crystal, space group, theory, volume [Å³ per atom]
SrGa2S4, Cccm, r²SCAN, 23.9